Calculated properties

dissociation of adsorbed Si3H8 into SiH3SiH2SiH2* and H* on the Ni/Si-terminated (111) surface of NiSi at a Cp precoverage of 1.9 nm⁻², cell cross-section 1.54 nm^2 by optB88-vdW//rev-vdW-DF2 (remark: the same calculation in rev-vdW-DF2 missed its lab check on clean surfaces' barriers; getting through the layer probably has a higher barrier) → activation barrier relative to the adsorbed reactant 0.31 eV, activation energy of the reverse reaction from the separately adsorbed products 1.61 eV, TS energy vs. gas-phase reactant -0.48 eV
N(ads) on Ru(0001) with an existing CH2CHCHCH2 coverage of 2.0 nm⁻², cell cross-section 1.02 nm^2 by RPBE//rev-vdW-DF2 (remark: the same calculation in rev-vdW-DF2 missed its lab check on clean surfaces) → reaction energy of formation from gaseous NH3 and gaseous H2 0.12 eV, ΔE_ads relative to the clean surface (positive = weaker adsorption) 0.07 eV
amorphous mixed oxide of indium, gallium and zinc in the atomic proportions 1:1:2, O atom (bonded to 1 Ga and 3 Zn; 2.67 Å from the defect) at an O vacancy (charge +2; the missing O was bonded to 4 Zn; nearest metals Zn at 1.9 Å, Zn at 2.2 Å, Zn at 2.4 Å, Zn at 2.7 Å and Zn at 2.9 Å) by HSE06 on r2SCAN geometries (remark: such values missed their lab check; a learned potential made the glass) → ¹⁷O quadrupole coupling constant (C_Q) -2.92 MHz
5-atom Sn cluster on clean beta-phase Si3N4(0001), lowest-energy 3D or upright configuration by r2SCAN+rVV10 (remark: the surface is metastable, as it has a lower form) → shortest intracluster Sn–Sn distance 2.86 Å, min. distance to a surface nitrogen atom 2.15 Å, net Bader charge of the cluster 2.47 e, Hirshfeld-partitioned net spin moment on the supported cluster 0.1 Bohr magnetons, adhesion energy from a single-point free-cluster reference at the supported geometry (positive if bound) 12.23 eV
amorphous mixed oxide of indium, gallium and zinc in the atomic proportions 1:1:4, Ga atom (with a share of the trapped electrons; neighbours O at 1.86, 1.88 and 2.05 Å; nearest metal Zn at 2.41 Å; 2.38 Å from the defect) at an O vacancy holding one H (charge -1; as H on metal; the missing O was bonded to 2 Ga and 2 Zn; nearest metals Zn at 1.3 Å, Ga at 1.9 Å, Ga at 2.4 Å, Zn at 2.5 Å and Zn at 2.9 Å) by r2SCAN ΔSCF (remark: not checked against measurements; a learned potential made the glass; metals trap two of the electrons, and in HSE06 such forms are almost never as stable as charge +1; without the cell's charged background, about 0.2 eV higher per unit of positive charge) → Ga 2p core-level shift (CLS) from the mean Ga binding energy in the pristine film -0.43 eV
hydroxyl-terminated hexagonal La2O3(0001) with a surface OH density of 10.0 nm⁻², C atom (in C12H29N3Ta; bonded to 2 H, N and C; 2.4 Å above the adsorbate-free surface's top heavy atom; one of 3 alike) of the adsorbed product of the step O-H* + Ta(NtBu)(NEt2)3 → O-Ta(NtBu)(NEt2)2* + HNEt2, surface coverage 0.83 nm⁻² by HSE06 ΔSCF on r2SCAN+rVV10 geometries (remark: its lab check passed, but had no case like this; one of several forms of this termination; the surface is metastable, as it has a lower form; the product may have lower forms; a little less sure, as it converged slowly) → C 1s BE (vs. E_vac of the adsorbate-free surface, one-point calibration to experiment) 289.48 eV
Al1 N2 Ti1 (No. 141), phosphorus interstitial, preferred site, P from PH3 with H2 evolution by RPBE on rescaled r2SCAN geometries (remark: not checked against measurements; the small cell strains the interstitial, raising its energy) → heat of solution without zero-point correction 7.07 eV, solution energy including r2SCAN zero-point energy 6.93 eV
GaSb (F-43m) with Hg on 3.12% of the Ga sites (5.5×10²⁰ cm⁻³), periodic array of neutral dopants, at the undoped r2SCAN+rVV10 lattice, no spin-orbit coupling by TASK on r2SCAN geometries (remark: not checked against measurements) → energy of the L valley above the CBM (undoped) 0.225 eV, L-valley energy shift with respect to the CB edge due to doping -0.001 eV, height of the valley at 0.81 of the Γ-to-X distance above the bottom of the conduction band in the pure host 0.684 eV, (EΔ − Ec)_doped − (EΔ − Ec)_undoped for the conduction valley at k = 0.81 ΓX -0.002 eV
wurtzite AlN, germanium at the aluminum position complexed with beryllium at the aluminum position, charge +1, C1 symmetry, local vibrational mode: the only one, in a phonon gap by DFT (r2SCAN) (remark: its lab check passed, but had no case like this) → harm. freq. 595 cm^-1
hydroxylated α-Al2O3(0001) surface bearing 15.3 bridging OH per nm², reaction O-H* + Mg(EtCp)2 → O-Mg(EtCp)* + EtCpH (first ligand exchange), slab area 1.37 nm² per cell by r2SCAN+rVV10 (remark: a ligand has slipped in that state) → ΔZPE of adsorption prior to reaction -0.02 eV
InP (F-43m), interstitial Li at the intrinsic stacking fault on (111), charge +1 by HSE06 on r2SCAN geometries (VASP) (remark: not checked against measurements; uncertain by about 0.005 eV from the potential step across the fault) → minimum segregation energy over sites in the planar fault, for the side of the polar fault on which the defect has the lower energy, negative if bound to the fault 0.199 eV, dopant segregation energy at the most favorable site near the fault, taken from the side of the polar fault with the lower dopant energy, negative values meaning segregation is favored -0.003 eV
interstitial H in amorphous In-Ga-Sn oxide (In:Ga:Sn = 4:1:1), 155-atom sample no. 3 by DFT (r2SCAN) (remark: a learned potential made the glass; not checked against measurements; the RPA puts such levels lower in energy) → depth of the (+1/-1) level below the conduction band edge with each charge state at its most stable site and only the hydride counted at -1 -1.43 eV
SiF4/Si(110):H, with each top-layer Si bonded to a single H, molecular adsorption, coverage 0.80 nm⁻² by r2SCAN+rVV10 (remark: not checked against measurements) → Ead (negative values indicate attraction to the surface) -0.19 eV
N1 Sc1 (No. 225), under (111)[11-2] shear, all other stress components relaxed by DFT (r2SCAN) (remark: not checked against measurements; in r2SCAN an instability sets in before the peak) → engineering shear strain γ at the ideal shear strength 42 %
F on O's site in amorphous In-Ga oxide (In:Ga = 1:1), mean over sites by HSE06 (relaxed in HSE06) (remark: a learned potential made the glass; not checked against measurements; a lower hop is often missed; one hop doesn't show how mobile it is) → lowest single-hop migration barrier of F, charge +1 1.24 eV
reduced-density amorphous InGaZnO4 (ρ = 5.24 g cm⁻³), Zn atom (neighbours O at 1.88, 1.89 and 1.93 Å; nearest metal Ga at 3.07 Å; 2.64 Å from the defect) at an O vacancy (charge +2; the missing O was bonded to 1 In, 1 Ga and 1 Zn; nearest metals Ga at 2.4 Å, In at 2.5 Å, Zn at 2.6 Å, Ga at 2.8 Å and Zn at 3.3 Å) by HSE06 ΔSCF on r2SCAN geometries (remark: not checked against measurements; a learned potential made the glass; without the cell's charged background, about 0.2 eV higher per unit of positive charge) → Zn 2p core-level shift (CLS) from the mean Zn binding energy in the pristine film 0.91 eV
N3 Nb4 (No. 139), Na dissolved, chemical-potential range limited by precipitation of the pure elements or by vacancies forming spontaneously, without other compounds as competing phases by RPBE on r2SCAN geometries (remark: the same calculation in r2SCAN missed its lab check) → Nb-rich equilibrium activation enthalpy of diffusion via V_Nb, with its most stable site as the zero of energy 4.75 eV, N-rich equilibrium activation enthalpy of diffusion via V_Nb, with its most stable site as the zero of energy 3.38 eV
non-crystalline In-Zn oxide of metal composition In:Zn = 2:1, metal atom (of those within 4 Å) whose 1s level changes most at an O vacancy (charge +2) by LAK on r2SCAN geometries (remark: such values missed their lab check, which had only other elements; a learned potential made the glass; some sites aren't minima in HSE06; some sites include a lasting rearrangement of the glass) → absolute value of C_Q(¹¹⁵In), averaged over 24 In-occupied sites 247 MHz, lowest absolute value of C_Q(¹¹⁵In) across 24 sites occupied by indium 133 MHz, ¹¹⁵In nuclear quadrupole coupling constant C_Q (absolute value, maximum over 24 indium sites) 412 MHz, site-to-site variation in the absolute ¹¹⁵In quadrupole coupling constant C_Q (1σ, 24 indium sites) 70 MHz, mean absolute nuclear quadrupole coupling constant C_Q of indium-115 across the 5 sites with 4 bonded oxygen neighbours 230 MHz, mean absolute nuclear quadrupole coupling constant C_Q of indium-115 across the 16 sites with 5 bonded oxygen neighbours 261 MHz
hafnon (HfSiO4), titanium at the hafnium position complexed with aluminum at the silicon position, charge 0, spin 1/2, about Cs symmetry, nucleus: Hf with 8 O at 2.10 to 2.41 Å, 2.41 Å from the atom with the most spin by r2SCAN on HSE06 geometries (remark: the isotropic part lacks core polarization) → isotropic hyperfine coupling constant of ¹⁷⁷Hf -8.19 MHz, ¹⁷⁷Hf anisotropic hyperfine parameter b (A∥ = a + 2b) -0.48 MHz
Hf (P63/mmc), Li on Hf's site by PBEsol on r2SCAN geometries (remark: not checked against measurements) → E_sol(Li) vs. bulk Li 0.78 eV
amorphous mixed oxide of indium, gallium and zinc in the atomic proportions 1:4:1, O atom (bonded to 1 In and 3 Ga; 2.36 Å from the defect) at an O vacancy (charge 0; the missing O was bonded to 1 In, 1 Ga and 2 Zn; nearest metals Zn at 1.7 Å, In at 1.7 Å, Zn at 1.8 Å, Ga at 2.4 Å and Ga at 3.6 Å) by HSE06 on r2SCAN geometries (remark: such values missed their lab check; a learned potential made the glass) → ¹⁷O quadrupole coupling constant (C_Q) 4.22 MHz
carbon migration along a Σ5 [001](210) symmetric tilt grain boundary of bcc-W by DFT (r2SCAN) (remark: this method missed its lab check) → E_seg relative to the most stable bulk W site (negative = bound) -2.87 eV
the reaction Al(CH3CH(CH2)CH3)3* → Al(CH3CH(CH2)CH3)2* + CH3CH(CH2)CH3* on Al/Ni-terminated NiAl(110) precovered with 1.8 dmap per nm², 1.64 nm² cell, dmap: 1-dimethylamino-2-propoxide by rev-vdW-DF2 (remark: this method missed its lab check on clean surfaces' barriers; the layer rearranges into a higher form than its reference, and a lower one may exist; the search may have missed a lower arrangement of the layer; any barrier to entering the layer is left out) → TS energy vs. gas-phase reactant -0.06 eV
diamond(111), with one H on each top C atom, after replacing 1.1 H per nm² by F, removal of one surface atom as CF(g), 0.88 nm^2 surface supercell by rev-vdW-DF2//r2SCAN+rVV10 (remark: not checked against measurements; an upper bound) → ΔE_removal at the most favorable site found, with any ligands drawn from the surface 9.85 eV
BN (F-43m), interstitial B, net spin 0 μB at charge +1 and 1 μB at charge 0, in a metastable form at charge +1 by HISS (remark: the carrier changes its orbital on the way; one vibration describes it poorly; such barriers missed their lab check, and real ones can be far lower) → ΔEb for e⁻ capture (Marcus), initial charge state +1 0.27 eV, Marcus barrier for hole capture in charge state 0 0.22 eV
N1 Zr1 (No. 225), bismuth at the zirconium position, chemical-potential range limited by precipitation of the pure elements or by vacancies forming spontaneously, without other compounds as competing phases by optB86b-vdW on r2SCAN geometries (remark: not checked against measurements) → solution energy of Bi under Zr-rich conditions, relative to bulk Bi 6.96 eV, solution energy of Bi under N-rich conditions, relative to bulk Bi 4.14 eV
BaF2 (Fm-3m), cleavage on the (100) plane, fluorite-type structure, a cut that shares one atomic plane's atoms between the two sides, with F outermost on both sides by DFT (r2SCAN) (remark: not checked against measurements) → relaxed cleavage energy (sum over both faces, 1×1 cell) 1.474 J/m^2
trivalent Si center back-bonded to two Si atoms and one O atom near the Si(001)/HfSiO4 interface, 0.7 Å into the Si from interface 1, the upper (001) face of Si against HfSiO4, total charge 0, reaction: Si-H + HCl → Si-Cl + H2 by HISS + transition-state theory with a kT/h prefactor (remark: one path at one site in one model; not checked against measurements) → log10(k_forward [s⁻¹]), ZPE included, at 125 °C 2.9, log10(k_forward [s⁻¹]), ZPE included, at 400 °C 7.2
Ga1 Sb1 (No. 216), under (110)[001] shear, all other stress components relaxed by DFT (r2SCAN) → effective elastic constant of the slowest sound wave at shear strain γ = 28% 3.4 GPa
gas-phase abstraction reaction of TaCl5 with GeH3 to give TaCl4 and GeH3Cl by ωB97X-D3(BJ) → Hirshfeld charge q(Ta) in the first product 0.54 e, length of the newly formed Ge–Cl bond in the second product 2.15 Å, Mayer bond order (MBO) of the newly formed Ge–Cl bond in the second product 1.01, Hirshfeld charge on Ge in the second product 0.33 e
Sb-doped 2H-WSe2 (P63/mmc) with 2.08% of Se sites substituted (6.7×10²⁰ cm⁻³), non-SOC calculation, bulk layered phase, ordered array of charge-neutral dopants, undoped lattice constants from r2SCAN+rVV10 by HSE06 on r2SCAN+rVV10 geometries (remark: not checked against measurements) → v_doped/v_undoped (band velocity at the Fermi surface, supercell folding corrected) 0.92, Bloch spectral weight of the unfolded band at the Fermi level EF 76 %, Sb-derived fraction of the band at the Fermi level EF 7.2 %, percentage contribution of the replaced atom to the undoped band at the Fermi level 0.5 %
Q³ α-cristobalite SiO2(101) surface (4.9 SiOH nm⁻²), band of the bend of OH bonded to Si (mixed with the motion of the slab's own bonds; Si-O stretch of OH bonded to Si; 2 modes per cell) at the reacting site before the step O-HfCl3* + H2O2 → O-HfCl2(OOH)* + HCl (earlier: HfCl4 binds at O-H and loses Cl as HCl), supercell cross-section 1.6 nm² by r2SCAN+rVV10 (remark: less sure, as it couples to atoms that were held) → proportion of the band due to the named motion 65 %